Calculated properties

crystal  symmetry  case  method  remark  result  experimental value
orthorhombic Cd₃NSb  Pmmm  -  PET-OMAD-S (machine-learned potential)  -  atomic volume 20.8 Å³ per atom  -
β-quartz O₂Si  -  -  DFT-PBE  -  conduction-band effective mass 0.52 m₀  O2Si (amorphous): electron mass 0.5 m_e (film, tunnelling effective mass, thermally grown thin oxide, Fowler-Nordheim tunnelling)
InGaS2  P-6m2  -  PET-OMAD-S+D3(BJ) (machine-learned potential)  -  atomic volume 22.2 Å³ per atom  -
Ba2ZrTe4  I4/mmm  -  PET-OMat-S (machine-learned potential)  -  G_VRH 12.66 GPa; Young's modulus (Voigt–Reuss–Hill average) 33.97 GPa; C11 65.31 GPa; C12 16.25 GPa; C13 23.26 GPa; C33 65.02 GPa  -
rhombohedral AlNi₂O₆Sb  R3  (0001) biaxial strain, ε_∥ = +2%, ε_⊥ = 0  DFT-PBE  -  maximum spin magnetic moment on a single atom 1.486 μ_B; elastic strain energy 10.45 meV/atom; ⟨σ_∥⟩ (tension positive) 8.202 GPa  -
tetragonal AgCsF₂  P4/mmm  -  DFT-PBE  -  enthalpy of formation -1.64 eV atom⁻¹  -
In5AsSb4  R3m  -  DFT-PBEsol  -  atomic volume 33.3 Å³ per atom  -
cubic CoPt  Pm3̄m  -  DFT-PBE  -  D(E) averaged from about 0.2 eV below to about 0.2 eV above E_F 1.625 states/eV per atom; average electron speed at the Fermi level 2.454 10⁵ m/s; spin polarisation near the Fermi level -86.64 %; maximum spin magnetic moment on a single atom 1.965 μ_B  CoPt (CuAuI type, P4/mmm): ordered moment 1.6 μB (for Co, atomically ordered)
tetragonal CaTe₃  P4/mmm  -  DFT-PBEsol  -  enthalpy of formation -0.76 eV atom⁻¹  -
MnFeGe4  I422  +1% biaxial strain in the (100) plane  DFT-PBEsol  -  atomic volume 14.2 Å³ per atom  -
In2Al2SbAs3  Pm  -  PET-OMat-S (machine-learned potential)  without LO-TO splitting  maximum zone-center phonon frequency (no LO-TO splitting) 338 cm⁻¹  -
hexagonal AgCo₃  P6̄m2  cell parameters taken from Co₃Pd  DFT-PBEsol  -  total magnetic moment per atom 1.18 μB/atom  -
AsMn₂PS₆  -  sheet, strained +3% along both in-plane axes  DFT (LDA)  -  maximum spin magnetic moment on a single atom 3.694 μ_B  -
tetragonal AlPS₄  P4̄2c  biaxial ε_∥ = +1%, (001) plane  DFT-r2SCAN  -  calculated lowest direct band-gap energy E_dir 3.132 eV  -
orthorhombic BeO₂Zn  Pmn2₁  biaxial ε_∥ = -3%, (001) plane  optB88-vdW  -  atomic volume 9.0 Å³ per atom  -
CdHgSSe  P3m1  at 4 GPa  DFT-r2SCAN  -  atomic volume 25.9 Å³ per atom  -
InAl3O6  R32  -2% biaxial strain in the (0001) plane  PET-OMAD-S+D3(BJ) (machine-learned potential)  -  atomic volume 9.2 Å³ per atom  -
monoclinic Mn₂S₃Zn  C2/c  -  optB88-vdW  not the ground state; doubtful: it includes the strain energy of another functional's geometry  energy per atom referenced to the Immm atomic arrangement -3.422 meV/atom  -
hexagonal Mn₃SiW₂  P6₃/mmc  uniaxially strained by -3.6% along [0001]  AM05  -  total magnetic moment per atom 0.60 μB/atom  -
rhombohedral ordered Ga₀.₇₅Al₀.₂₅N  R3m  -  DFT-r2SCAN  -  conduction-band effective mass 0.21 m₀  -
HfWSbP  Imm2  -  PET-MAD-S 1.6 (machine-learned potential)  -  atomic volume 18.8 Å³ per atom  -
trigonal AlGaNP  P3m1  -  DFT-PBE  -  atomic volume 15.5 Å³ per atom  -
karrooite (MgTi2O5)  Cmcm  +2% biaxial strain in the (100) plane  GFN1-xTB (tight binding)  -  calculated lowest direct band-gap energy E_dir 1.862 eV  unstrained MgTi2O5 (pseudobrookite, Cmcm): band gap 3.4 eV
hexagonal AlN₃Ti₂  P6₃mc  -  DFT-PBEsol  -  D(E) averaged from about 0.4 eV below to about 0.4 eV above E_F 0.394 states/eV per atom  -
Ti2VS4Se2  P3m1  -2% biaxial strain in the (0001) plane  PBE+D3(BJ)  -  total magnetic moment per atom 0.09 μB/atom  -
hexagonal MnS  P6₃/mmc  2.5 GPa  DFT (LDA)  doubtful  D(E) averaged from about 0.2 eV below to about 0.2 eV above E_F 0.309 states/eV per atom  -
trigonal ordered Hg₀.₅Zn₀.₅S  P3m1  -  PET-OMat-S (machine-learned potential)  without LO-TO splitting  maximum zone-center phonon frequency (no LO-TO splitting) 308 cm⁻¹  -
rhombohedral Au₃Hf  R3̄m  -  PET-OMat-S (machine-learned potential)  without LO-TO splitting  maximum zone-center phonon frequency (no LO-TO splitting) 133 cm⁻¹  -
δ-NW  -  (0001) biaxial strain, ε_∥ = -2.25%, ε_⊥ = 0  DFT-PBEsol  -  lowest optical-branch frequency at the BZ center (negative for an imaginary mode) 510.5 cm⁻¹  -
orthorhombic Ba₂BiO₆Ta  Pmm2  cell parameters taken from Pb₂BiTaO₆  r2SCAN+rVV10  -  conduction-band effective mass 0.95 m₀  -
monoclinic ordered Sn₀.₇₅Si₀.₂₅O₂  C2/m  -  HSE06@PBE  -  calculated lowest direct band-gap energy E_dir 3.210 eV  -
2H-MoTe₂  -  biaxial ε_∥ = -2%, (0001) plane  rev-vdW-DF2  -  lowest optical-branch frequency at the BZ center (negative for an imaginary mode) 25.20 cm⁻¹  -